CsLiTeSe (P3m1) by MS1 -> heat of formation -0.8 eV/atom
Y3Tl (Pm-3m) by LDA -> N(E) within ~0.2 eV of E_F 1.349 states/eV per atom, average Fermi velocity 2.551 10⁵ m/s
BaYMn4P4 (P4/mmm), P = 1.5 GPa by r2SCAN -> magnetic moment per atom 0.8 μ_B/atom
RhIn3 (Pnma), at 4 GPa by PET-MAD-S 1.6 (machine-learned potential) -> H − H(P42/mnm) -14.33 meV/atom